DFT results

[DFT-HSE06] SrCaNi4F12 (space group C2/m), -1% biaxial strain in the (001) plane: largest local spin magnetic moment μ_spin = 1.790 Bohr magnetons, energy relative to the unstrained structure = 1.122 meV atom⁻¹, ⟨σ_∥⟩ (tension positive) = -1.068 GPa
[DFT (LDA)] Mn4Co3Pd (space group P4/mmm) (remark: doubtful: it relaxed to a cell whose proportions differ from the given one's by over 8%): frequency of the lowest Γ-point optical mode (negative values denote imaginary frequencies) = 84.92 cm⁻¹